Calculations on WIr2Al (#123) with PBEsol yield an atomic volume of 14.0 Å³/atom. Calculations on Ga2SeTe2 (#9) with r2SCAN yield a lattice parameter a of 12.45 angstrom, a cell length b of 7.106 angstrom and a unit cell dimension c of 7.971 angstrom. With PET-MAD-S 1.6 (machine-learned potential), we obtain for La3RhZn3Ge2 (#189) a Voigt–Reuss–Hill shear modulus of 37.74 GPa, a Hill-averaged Young's modulus of 95.28 GPa, a c11 of 92.83 GPa, a c12 of 39.23 GPa, a c13 of 54.25 GPa and a c33 of 139.8 GPa. With HSE06, we obtain for MnRhAsO (P4/nmm) a density of states N(E) averaged over approximately EF ± 0.4 eV of 0.162 states/eV per atom and a highest spin moment of any atom of 4.076 μB. Calculations on Mo_W (next to 8 W) in TaW3 (#123) (on 1 of 24 sublattice sites) with HSEsol yield a density of states N(E) averaged over approximately EF ± 0.4 eV of 0.331 states/eV per atom. With r2SCAN, we obtain for the (010) facet of LiMgInO3 (#44) (10.7 Å thick) a γ_surf of 1.02 J/m2. With HSE06, we obtain for Br_Te (next to 2 Be and 2 Zn) in BeZn3Te4 (#115) (on 1 of 16 sublattice sites) a calculated largest gap near EF of 2.171 eV and a calculated energy gap between occupied and unoccupied states of 0.000 eV. Calculations on HfTi2C2N (#107) with HSE06 (remark: doubtful: it includes the strain energy of another functional's geometry) yield an E_f of -1.26 eV per atom. Calculations on Ni_Pt (5-fold site) in SrPt3Ga4 (#123) (16.7% Ni doping) with r2SCAN yield a lattice parameter a of 4.279 angstrom, a unit cell dimension c of 8.153 angstrom, a doped-site bond distance d_avg, averaged over the 5 nearest neighbours of 2.452 angstrom and a volume change per atom of -2.305 %. Calculations on Sc5SiSe2S2 (#12) with r2SCAN yield a density of states N(E) averaged over approximately EF ± 0.4 eV of 0.441 states/eV per atom, a Voigt–Reuss–Hill shear modulus of 57.70 GPa, a Hill-averaged Young's modulus of 142.6 GPa, a formation energy referenced to the I4/m phases of Sc5SiSe4 and Sc5SiS4 of 9.850 meV/atom, a polycrystalline Poisson's ratio ν (Hill average) of 0.235 and a polycrystalline P-wave velocity of 6.403 km/s. Calculations on the (10-10) facet of Ti3Cu4Ge2 (#189) (10.6 Å thick) with r2SCAN+rVV10 (remark: doubtful: it includes the strain energy of another functional's geometry) yield a γ_surf of 2.28 J/m2. With r2SCAN+rVV10, we obtain for Zn_Bi (site 2 of 2) in GeBi4Se7 (#164) (on 1 of 12 sublattice sites) a substitutional energy of 0.51 eV. With r2SCAN+rVV10, we obtain for Nb_Ti (next to 1 Rh, 1 Ta and 9 Ti) in Ti8Ta2Rh (#2) (on 1 of 24 sublattice sites) a density of states N(E) averaged over approximately EF ± 0.4 eV of 1.225 states/eV per atom. With N12, we obtain for HfNbNiSi2 (#12) (remark: doubtful: it includes the strain energy of another functional's geometry) an E_f of -1.02 eV per atom. With r2SCAN+rVV10, we obtain for Co3ZnC (#166) a density of states N(E) averaged over approximately EF ± 0.4 eV of 0.730 states/eV per atom, a spin polarisation in the vicinity of the Fermi level of -59.75 % and a highest spin moment of any atom of 1.504 μB. Calculations on neutral In_As (site 2 of 2) in InGaAs2 (#21) (24-atom simulation cell) with LAK (remark: doubtful: the moment doesn't fit the electron count, so bands are partly filled on this k-mesh) yield a net μ_spin per cell of 0.666 μB and a highest spin moment of any atom of 0.116 μB. With r2SCAN, we obtain for neutral V_N in TaN (#109) (36-atom simulation cell) a calculated energy gap between occupied and unoccupied states of 0.000 eV. With HSE06, we obtain for Au_Mn in Heusler MnCo2Si (on 1 of 8 sublattice sites) a density of states N(E) averaged over approximately EF ± 0.4 eV of 0.208 states/eV per atom, a net μ_spin per cell of 40 μB and a highest spin moment of any atom of 3.544 μB. With PET-OMat-S (machine-learned potential), we obtain for Rb3KNa2Li2Te4 (#42) an atomic volume of 35.3 Å³/atom. Calculations on Pt substituting for Mg (site 2 of 2) in Mg2SiO4 (P-3m1) (1 in 12) with HSE06 yield a calculated largest gap near EF of 3.151 eV, a calculated energy gap between occupied and unoccupied states of 3.151 eV, a net μ_spin per cell of 2 μB and a highest spin moment of any atom of 1.341 μB. In experiments on undoped Mg2SiO4 (forsterite, Pnma), the optical gap is 7.5 eV (single crystal, onset of absorption, possibly excitonic, band gap may be higher, optical transmission). Calculations on the (010) facet of CaMg5Se6 (#12) (5.9 Å thick) with HISS+SOC (remark: doubtful: it includes the strain energy of another functional's geometry) yield a γ_surf of 1.01 J/m2. With PBEsol, we obtain for CsScGeBr6 (#149) a minimum optical phonon frequency ω_min at the Γ point (imaginary modes negative) of 20.92 cm-1, a ⟨ε∞⟩ of 3.682 and a zero-frequency electronic refractive index (directional average) of 1.919. Calculations on a neutral Ni-on-Se antisite (site 3 of 3) in a sheet of Ni2Se3S (36-atom cell) with r2SCAN yield a workfunction of 5.33 eV. With PBEsol, we obtain for ZrTiCu (I4mm) an E_f of -0.12 eV per atom. Calculations on ZrNi4Cu (F-43m) with AM05 yield a density of states N(E) averaged over approximately EF ± 0.4 eV of 0.736 states/eV per atom. With HSE06, we obtain for the (010) facet of PbCd2SeTe2 (#8) (6.8 Å thick) a γ_surf of 0.21 J/m2. With PET-MAD-S 1.6 (machine-learned potential), we obtain for CsInBiH (#156) a bulk modulus K of 21 GPa. With PBEsol, we obtain for neutral O_i in BaPtTe (#194) (24-atom supercell, elemental reference states) a defect formation enthalpy ΔHf of -1.72 eV. With HSEsol, we obtain for the (11-20) facet of CoCu2 (#187) (4.9 Å thick) a workfunction of 4.38 eV. Calculations on KAuS3 (#15) with PBEsol yield a directionally averaged hole effective mass (harmonic mean) of 1.169 mₑ. With LDA, we obtain for Au_Pt in BaPt2Zn4 (#136) (on 1 of 8 sublattice sites) a density of states N(E) averaged over approximately EF ± 0.4 eV of 0.308 states/eV per atom. Calculations on In substituting for Cd (site 4 of 5) in Cd5ZnSTe5 (P3m1) (1 in 15) with r2SCAN yield a lattice parameter a of 4.519 angstrom, a unit cell dimension c of 22.16 angstrom, a doped-site bond distance d_avg, averaged over the 4 nearest neighbours of 2.821 angstrom and a volume change per atom of 0.849 %.